{"formula": "Cl on O's site in amorphous InGaZnO4 (cooled at 270 K/ps)", "case": "at an O site originally bonded to Ga at 1.83 Å, Zn at 2.02 Å, In at 2.14 Å, In at 2.21 Å", "xc": "r2SCAN", "remark": "a learned potential made the glass; not checked against measurements; one site in one model", "Fermi level, counted upwards from the conduction band minimum, at which the ion takes two electrons and parts into a neutral O vacancy and a distant ion (charge +1) [eV]": -0.19}